{"compound": "a-SiO2 with 4.1 surface OH sites per nm²", "system": "band of the Si-O stretch of OH bonded to Si (mixed with the motion of the slab's own bonds; bend of OH bonded to Si; one mode per cell) at the reacting site after the step O-H* + Si2Cl6 → O-Si(SiCl3)Cl2* + HCl (SiCl3 = trichlorosilyl), A_cell = 1.5 nm²", "method": "rev-vdW-DF2", "remark": "such values missed their lab check in r2SCAN+rVV10; one small patch, and a learned potential made the glass; the product may have lower forms; less sure, as it couples to atoms that were held", "band position (harmonic approximation) [1/cm]": 934}
{"compound": "H-terminated Si(110) (apart from the reaction site)", "system": "band of the wag of BH2 bonded to Si (one mode per cell) at the reacting site after the step BH3(g) → BH2* + H* (at two bonded surface atoms (bare Si and bare Si)), A_cell = 1.3 nm²", "method": "DFT-PBEsol", "remark": "the product may have lower forms", "band position (harmonic approximation) [1/cm]": 777}